Compound, Symmetry, Case, Functional, Remark, Result
alpha-alumina, -, "complex of a zinc dopant on an aluminum site and a fluorine dopant on an oxygen site (ZnAl–FO), charge-state-specific ground-state geometry", DD-r2SCAN, not checked against measurements, "relaxation volume ΔV_rel of the 0 charge state 5.7 Å3; rate of change of formation energy with (001) in-plane biaxial tensile strain at charge 0 -170 meV/%; minimum ∂E_form/∂ε over orientations, uniaxial tension along [100] with lateral relaxation, charge state 0 -80 meV/%; strain sensitivity of the defect formation energy under [100] uniaxial tensile stress, signed maximum over orientations (q = 0) -46 meV/%"
HfO2, Pca21, "Al on Hf's site next to La on Hf's site, in its lowest form at each charge", HSE06 hybrid DFT, not checked against measurements, "charge-state -2 relaxation volume, Fermi level pinned to the valence band edge 10.1 Å3; Ω_rel for q = -2 with E_F at the conduction-band minimum 7.3 Å3; formation energy shift per percent of tensile biaxial (001) strain, q = -2, at E_F = E_V -171 meV/%; strain sensitivity of the charged-state formation energy at the VBM, q = -2, uniaxial tensile stress along [100], signed per unit tensile strain -10 meV/%"